First-principles data

[PBEsol on HSE06 geometries] baddeleyite-type hafnium dioxide, Lu_Hf-Nb_Hf pair, charge +1, spin 1/2, about C1 symmetry: net unpaired spin on all hafnium atoms combined = -0.04 electrons, net unpaired spin on all lutetium atoms combined = 0.01 electrons, net unpaired spin on all niobium atoms combined = 0.00 electrons, net unpaired spin on all oxygen atoms combined = 1.04 electrons
[hybrid DFT (HSE06)] HfZrO₄ (hafnium zirconate) (Pc), Ta_Hf-Oᵢ pair, polar orthorhombic phase, Hf and Zr in alternate (001) planes, charge -2, spin 1/2, about C1 symmetry: net unpaired spin on all hafnium atoms combined = 0.04 electrons, net unpaired spin on all oxygen atoms combined = 0.24 electrons, net unpaired spin on all tantalum atoms combined = 0.69 electrons, net unpaired spin on all zirconium atoms combined = 0.04 electrons